Relaxed structures from a DFT study of one NH3 molecule on free-standing monolayer h-BN with a 13-atom hole (the three rings about one B) whose 9 rim atoms each carry one H

They can include metastable forms, forms that only their symmetry keeps from distorting, and reference structures, such as a clean host or a free molecule. Many lattices were held, and may come from another functional. Learned potentials proposed many of the starting structures, and made any amorphous part.

A sheet (41 B, 12 H and 43 N atoms), relaxed in r2SCAN+rVV10:
96
Lattice="14.9898 8.6544 0 -14.9898 8.6544 0 0 0 14" pbc="T T F"
H -1.254 2.668 6.115
H 1.265 2.672 6.07
N -1.248 3.672 6.196
N 1.252 3.674 6.18
B 0.002 4.356 6.241
B 2.502 4.337 6.341
N -3.752 3.605 6.442
N 3.755 3.606 6.424
B -2.497 4.335 6.355
N -2.5 5.777 6.446
N 0.001 5.793 6.387
N 2.503 5.778 6.443
H -12.246 10.231 6.419
H -0.106 17.141 6.389
H -2.737 1.58 6.454
B -3.774 2.181 6.501
B 3.775 2.179 6.482
B -5.001 4.332 6.533
B 5.002 4.333 6.523
N 4.998 5.774 6.548
B -3.747 6.494 6.533
B -1.249 6.501 6.463
B 1.252 6.502 6.463
B 3.749 6.496 6.533
N -6.244 3.607 6.604
N 6.245 3.608 6.595
N -4.997 5.772 6.553
B -6.245 6.492 6.619
B 6.245 6.493 6.616
N -6.247 7.934 6.638
N -3.749 7.934 6.599
N -1.25 7.938 6.574
N 1.251 7.939 6.576
N 3.749 7.936 6.608
N 6.247 7.935 6.643
B -4.999 8.654 6.641
B -2.5 8.655 6.628
B 0.001 8.655 6.627
B 2.5 8.657 6.638
N -9.998 10.104 6.616
N 9.998 10.104 6.617
B -8.743 10.82 6.624
B 8.741 10.822 6.629
B -7.494 4.329 6.663
B 7.494 4.328 6.651
N -7.489 5.769 6.667
N 7.491 5.77 6.656
B -8.739 6.49 6.723
B 8.739 6.489 6.706
N -8.745 7.935 6.701
N 8.743 7.934 6.689
B -10.004 8.652 6.722
B -7.499 8.653 6.665
B 4.998 8.657 6.652
B 7.496 8.655 6.665
B 9.995 8.653 6.703
N -7.497 10.097 6.662
N -4.998 10.095 6.687
N -2.5 10.094 6.715
N 0 10.094 6.737
N 2.5 10.095 6.731
N 4.998 10.097 6.703
N 7.497 10.098 6.667
B -6.248 10.816 6.683
B -3.75 10.815 6.731
B 6.248 10.818 6.695
N -6.25 12.257 6.697
N 6.251 12.258 6.713
N -9.975 5.761 6.792
N 9.979 5.761 6.764
B 11.228 6.482 6.822
N -11.205 7.907 6.847
N 11.202 7.906 6.801
H 12.072 8.413 6.83
B -1.251 10.808 6.774
B 1.251 10.811 6.787
B 3.75 10.82 6.752
N -3.752 12.254 6.787
N 3.75 12.258 6.815
B -5.002 12.977 6.752
B 5.002 12.979 6.777
B -11.223 6.484 6.869
H -12.099 8.377 6.892
N -1.246 12.25 6.87
N 1.246 12.252 6.891
B 0 12.94 6.944
B -2.503 12.977 6.853
B 2.502 12.988 6.892
N -2.547 14.398 6.885
N 2.55 14.404 6.949
H -1.67 14.893 6.909
H 1.697 14.941 6.998
H 0.001 14.132 7.053
N -14.549 8.466 7.244
H 0.487 0.767 7.591
H -0.098 16.599 7.93

A sheet (41 B, 12 H and 43 N atoms), relaxed in r2SCAN+rVV10:
96
Lattice="14.9898 8.6544 0 -14.9898 8.6544 0 0 0 14" pbc="T T F"
H 0.001 14.135 5.669
N -2.551 14.4 5.74
H -1.68 14.901 5.667
B 11.225 6.485 5.824
N 11.199 7.909 5.834
H 12.068 8.416 5.775
N -1.246 12.253 5.817
B 0 12.942 5.772
B -2.504 12.981 5.813
H 1.675 14.907 5.814
N 9.978 5.763 5.921
B -1.251 10.81 5.925
B 1.251 10.811 5.94
N -3.751 12.257 5.905
N 1.246 12.255 5.851
N 3.75 12.259 5.949
B -5.002 12.979 5.947
B 2.503 12.984 5.881
N 2.547 14.405 5.865
N -9.979 5.764 6.006
B -11.228 6.487 5.951
B 8.739 6.491 5.991
N -11.202 7.91 5.993
N 8.742 7.935 6.003
H -12.072 8.418 5.954
B 7.496 8.655 6.043
B 9.994 8.655 5.964
N -4.996 10.097 6.036
N -2.499 10.096 5.985
N 0 10.096 5.973
N 2.5 10.097 5.999
N 4.997 10.098 6.031
N 7.495 10.098 6.046
B -3.749 10.818 5.974
B 3.749 10.819 5.99
B 6.247 10.818 6.037
N -6.248 12.259 6.024
N 6.249 12.259 6.037
B 5.001 12.98 5.995
N -6.245 3.608 6.11
N 6.247 3.609 6.14
B -7.494 4.329 6.081
B 7.496 4.329 6.073
N -7.491 5.77 6.096
N 7.492 5.771 6.058
B -8.739 6.491 6.065
B -6.244 6.493 6.124
B 6.245 6.493 6.098
N -8.741 7.935 6.094
N -6.245 7.935 6.11
N -3.747 7.935 6.113
N -1.25 7.941 6.124
N 1.251 7.941 6.128
N 3.749 7.936 6.109
N 6.246 7.935 6.074
B -9.994 8.655 6.086
B -7.494 8.655 6.104
B -4.996 8.656 6.087
B -2.499 8.656 6.075
B 0 8.655 6.077
B 2.5 8.657 6.079
B 4.997 8.656 6.071
N -7.493 10.099 6.097
N 9.995 10.104 6.057
B -8.738 10.822 6.134
B -6.245 10.818 6.052
B 8.74 10.822 6.071
H -2.739 1.58 6.201
B -3.773 2.18 6.16
N -3.752 3.604 6.22
B -5 4.332 6.164
B 5.002 4.334 6.193
N -4.996 5.772 6.162
N -2.5 5.775 6.232
N 2.501 5.777 6.248
N 4.998 5.774 6.162
B -3.745 6.493 6.17
B -1.25 6.5 6.217
B 1.251 6.501 6.224
B 3.747 6.494 6.175
N -9.992 10.105 6.163
B 3.778 2.182 6.265
N 3.755 3.607 6.278
B -2.493 4.329 6.288
B 2.495 4.331 6.322
N 0.001 5.795 6.281
H -12.245 10.237 6.345
H -1.215 2.653 6.428
N -1.244 3.662 6.397
N 1.245 3.664 6.42
B 0.001 4.353 6.372
H 1.216 2.655 6.46
N -0.007 0.891 7.712
H 14.162 8.993 7.944
H -14.195 8.993 8.003
H -0.029 1.695 8.333

A sheet (41 B, 12 H and 43 N atoms), relaxed in r2SCAN+rVV10:
96
Lattice="14.9898 8.6544 0 -14.9898 8.6544 0 0 0 14" pbc="T T F"
H -14.188 8.74 6.256
H 14.167 8.773 6.267
N 0.001 0.494 6.73
H -1.203 2.655 6.87
H 1.204 2.655 6.871
N -1.244 3.662 6.934
N 1.245 3.662 6.937
B 0.001 4.353 6.978
B -2.491 4.325 7.072
B 2.492 4.325 7.075
N -2.5 5.772 7.143
N 0.001 5.793 7.095
H -2.736 1.579 7.219
H 2.738 1.58 7.202
B -3.773 2.178 7.24
B 3.774 2.178 7.227
N -3.752 3.6 7.158
N 3.753 3.601 7.156
B -4.999 4.328 7.227
B 5 4.329 7.228
N -4.996 5.768 7.233
N 2.5 5.771 7.15
N 4.997 5.769 7.242
B -3.745 6.489 7.218
B -1.25 6.497 7.161
B 1.251 6.497 7.165
B 3.745 6.489 7.227
N -6.245 3.604 7.291
N 6.246 3.605 7.289
B -7.494 4.325 7.335
N -7.49 5.767 7.334
N 7.491 5.767 7.345
B -6.243 6.489 7.292
B 6.244 6.489 7.303
N -6.244 7.931 7.311
N -3.747 7.931 7.281
N -1.25 7.938 7.262
N 1.251 7.937 7.265
N 3.748 7.931 7.29
N 6.246 7.931 7.324
B -7.493 8.651 7.339
B -4.995 8.652 7.319
B -2.499 8.653 7.315
B 0 8.651 7.314
B 2.5 8.653 7.319
B 4.996 8.651 7.328
N -9.994 10.101 7.327
N -7.494 10.095 7.34
N 9.996 10.101 7.346
B -8.739 10.819 7.317
B 8.74 10.818 7.328
B -7.495 12.98 7.339
B -8.738 6.487 7.391
B 8.738 6.487 7.409
N -8.74 7.932 7.376
N 8.741 7.932 7.396
B -9.991 8.652 7.415
B 7.494 8.651 7.354
B 9.992 8.652 7.441
N -4.996 10.094 7.368
N -2.499 10.092 7.407
N 0 10.092 7.423
N 2.5 10.093 7.404
N 4.997 10.094 7.372
N 7.495 10.095 7.352
B -6.245 10.814 7.363
B -3.749 10.814 7.422
B 3.749 10.814 7.419
B 6.246 10.814 7.367
N -6.249 12.255 7.384
N 6.25 12.255 7.38
B 5.002 12.976 7.441
N -9.978 5.76 7.458
N 9.978 5.76 7.479
B -11.225 6.482 7.546
N -11.196 7.905 7.541
B -1.251 10.806 7.469
B 1.251 10.806 7.465
N -3.751 12.253 7.489
N 3.751 12.254 7.478
B -5.002 12.976 7.453
B 11.224 6.481 7.577
N 11.195 7.905 7.578
H -12.06 8.419 7.607
H 12.059 8.418 7.65
N -1.246 12.249 7.578
N 1.246 12.25 7.569
B 0 12.936 7.637
B -2.504 12.976 7.58
B 2.504 12.977 7.561
N 2.55 14.398 7.619
H 0.001 0.133 7.68
H 0 14.131 7.744
N -2.55 14.397 7.652
H -1.677 14.895 7.714
H 1.676 14.896 7.677

A sheet (41 B, 9 H and 42 N atoms), relaxed in r2SCAN+rVV10:
92
Lattice="14.9898 8.6544 0 -14.9898 8.6544 0 0 0 14" pbc="T T F"
H -1.25 2.666 6.516
H 1.252 2.667 6.506
N -1.247 3.67 6.586
N 1.249 3.671 6.581
B 0.001 4.355 6.633
B -2.498 4.333 6.731
B 2.499 4.335 6.726
B 3.777 2.18 6.832
N -3.752 3.602 6.814
N 3.754 3.605 6.798
N -2.501 5.776 6.816
N 0 5.793 6.767
N 2.502 5.777 6.82
B -1.251 6.5 6.842
B 1.251 6.5 6.843
H -12.247 10.234 6.763
B -3.774 2.178 6.891
B -5.001 4.33 6.887
B 5.002 4.331 6.9
N -4.997 5.77 6.899
N 4.998 5.771 6.929
B -3.748 6.492 6.896
B 3.748 6.493 6.909
N -9.995 10.102 6.947
H 12.252 10.231 6.858
N -6.245 3.604 6.951
N 6.245 3.606 6.972
B -7.495 4.325 6.993
B 7.494 4.326 7.048
N -7.491 5.767 6.984
B -8.74 6.487 7.031
B -6.245 6.49 6.953
B 6.245 6.49 7.003
N -8.742 7.932 7.011
N -6.246 7.932 6.982
N -3.749 7.933 6.976
N -1.251 7.938 6.961
N 1.25 7.938 6.958
N 3.749 7.933 6.98
N 6.247 7.932 7.022
B -9.995 8.651 7.024
B -7.496 8.652 7
B -4.998 8.653 7.013
B -2.5 8.653 7.022
B 0 8.653 7.018
B 2.5 8.654 7.014
B 4.998 8.653 7.021
B 7.496 8.652 7.049
N -7.496 10.095 7.018
N 7.496 10.095 7.034
N 9.998 10.101 7.009
B -8.74 10.819 6.978
B 6.247 10.815 7.047
B 8.741 10.818 6.997
N 6.25 12.256 7.046
N -9.979 5.76 7.097
N 7.49 5.767 7.058
B 8.738 6.487 7.124
N -11.201 7.904 7.121
N 8.742 7.932 7.095
H -12.071 8.41 7.146
B 9.996 8.651 7.12
N -4.998 10.093 7.081
N -2.501 10.091 7.131
N -0.001 10.091 7.14
N 2.5 10.093 7.105
N 4.998 10.094 7.061
B -6.248 10.814 7.07
B 3.75 10.815 7.109
N -6.251 12.255 7.107
B 5.002 12.976 7.101
N 9.976 5.759 7.208
B -11.228 6.481 7.162
B -3.751 10.813 7.152
B -1.252 10.805 7.198
B 1.251 10.806 7.175
N -3.753 12.251 7.233
N 3.751 12.254 7.155
B -5.004 12.974 7.188
B 2.503 12.978 7.237
B 11.224 6.48 7.291
N 11.198 7.904 7.255
H 12.069 8.409 7.289
N -1.247 12.247 7.319
N 1.246 12.249 7.276
B -2.506 12.975 7.323
N 2.548 14.398 7.256
H 1.676 14.9 7.305
B 0 12.935 7.37
N -2.553 14.395 7.388
H -1.681 14.895 7.446
H 0.002 14.126 7.494
